First-principles data

According to PBE0-D3(BJ), the gas-phase reaction HfCl3(OCH2CF3) → HfCl3 + OCH2CF3 (remark: not checked against measurements) has a bond dissociation enthalpy (BDE) at 298 K of 492.2 kJ mol⁻¹ and a ΔS of reaction at T = 298 K and p = 1 bar of 178 J/(mol K).